Computed values

We ran DFT (PBE) on the (11-20) surface of In2Al5 (space group R-3m) (7.7 Å film) (remark: doubtful) and found that its density of states within about 0.2 eV of the Fermi level is 0.399 states/eV per atom.
We ran DFT-LDA on intermetallic Cu2Al3 (space group I4/mmm, #139) and found that its density of states within about 0.2 eV of the Fermi level is 0.330 states/eV per atom.
We ran DFT (PBE) on In2AsSb (space group Cm) and found that its density of states within about 0.2 eV of the Fermi level is 0.415 states/eV per atom.
When intermetallic V2RuFe (space group P4/mmm, #123) is calculated with DFT (PBE), the density of states within about 0.2 eV of the Fermi level is 1.172 states/eV per atom, the mean Fermi velocity is 2.290 10⁵ m/s, the spin polarisation near the Fermi level is 42.38 % and the largest spin moment on one atom is 1.376 μB.
When a (10-10)-oriented surface of NiAs-type SnCu (3.5 Å thick layer) is calculated with PBE+D3(BJ), the density of states within about 0.2 eV of the Fermi level is 0.504 states/eV per atom.
We ran DFT-LDA on TiGeSi (space group Fdd2, #43) and found that its density of states within about 0.2 eV of the Fermi level is 0.352 states/eV per atom.
When a (110)-oriented surface of intermetallic LiSn (space group P2/m, #10) (10.8 Å thick layer) is calculated with DFT (PBE) (remark: doubtful), the density of states within about 0.2 eV of the Fermi level is 0.341 states/eV per atom.
We ran r2SCAN meta-GGA on the (100) surface of Co3Ni2Si10 (space group C2/m) (11.0 Å film) and found that its density of states within about 0.2 eV of the Fermi level is 0.346 states/eV per atom.
We ran RPBE on a (110)-oriented surface of titanium cobalt nickel silicide (Ti3Co2NiSi3) (space group Amm2, #38) (6.9 Å thick layer) and found that its density of states within about 0.2 eV of the Fermi level is 0.852 states/eV per atom.
We ran DFT (PBEsol) on platinum germanide (Pt3Ge) (space group C2/m, #12) (remark: doubtful) and found that its density of states within about 0.2 eV of the Fermi level is 0.232 states/eV per atom.
When the (11-20) surface of Os (space group P63/mmc) (12.4 Å film) is calculated with DFT (PBE) (remark: doubtful), the density of states within about 0.2 eV of the Fermi level is 1.046 states/eV per atom.
We ran DFT-LDA on a (11-20)-oriented surface of intermetallic PdNi (space group R-3m, #166) (5.3 Å thick layer) and found that its density of states within about 0.2 eV of the Fermi level is 1.750 states/eV per atom, its spin polarisation near the Fermi level is -80.91 % and its largest spin moment on one atom is 0.931 μB.
We ran DFT (PBE) on cobalt nickel silicide (CoNiSi4) (space group P4/mmm, #123) and found that its density of states within about 0.2 eV of the Fermi level is 0.188 states/eV per atom.
We ran DFT (PBEsol) on a (111) slab of Ag (ca. 10 Å thick, outermost silver exchanged for gold) (remark: doubtful) and found that its density of states within about 0.2 eV of the Fermi level is 0.291 states/eV per atom.
We ran r2SCAN meta-GGA on the (111) surface of Ag3Pt (space group Pm-3m) (9.3 Å film) (remark: doubtful) and found that its density of states within about 0.2 eV of the Fermi level is 0.345 states/eV per atom.
When the (100) surface of CaNi2Ge2 (space group I4/mmm) (8.1 Å film) is calculated with DFT (PBE), the density of states within about 0.2 eV of the Fermi level is 0.578 states/eV per atom.
We ran DFT-LDA on a (100)-oriented surface of FeB-type TiSi (9.6 Å thick layer) and found that its density of states within about 0.2 eV of the Fermi level is 0.552 states/eV per atom.
When a (111)-oriented surface of Au (9.4 Å thick layer) is calculated with PBE+D3, the density of states within about 0.2 eV of the Fermi level is 0.310 states/eV per atom.
When a (001)-oriented surface of Fe (space group Fm-3m, #225) (9.1 Å thick layer) is calculated with WC (remark: doubtful), the density of states within about 0.2 eV of the Fermi level is 1.065 states/eV per atom, the spin polarisation near the Fermi level is -5.11 % and the largest spin moment on one atom is 2.531 μB.
When the (001) surface of MoAl12 (space group Im-3) (11.3 Å film) is calculated with DFT (PBE), the density of states within about 0.2 eV of the Fermi level is 0.447 states/eV per atom.
When a (100)-oriented surface of barium nickel sulfide (BaNiS2) (space group P4/nmm, #129) (4.4 Å thick layer) is calculated with DFT (PBEsol), the density of states within about 0.2 eV of the Fermi level is 0.653 states/eV per atom.
We ran DFT (PBEsol) on a (11-20)-oriented surface of intermetallic CoCu (space group P-6m2, #187) (3.7 Å thick layer) and found that its density of states within about 0.2 eV of the Fermi level is 1.077 states/eV per atom and its largest spin moment on one atom is 1.872 μB.
We ran DFT (PBEsol) on the (10-10) surface of HfN (space group P63/mmc) (5.5 Å film) (remark: doubtful) and found that its density of states within about 0.2 eV of the Fermi level is 0.292 states/eV per atom.
When a sheet of ReSSe (space group P-3m1) (2 layers) is calculated with DFT (PBEsol), the density of states within about 0.2 eV of the Fermi level is 0.596 states/eV per atom.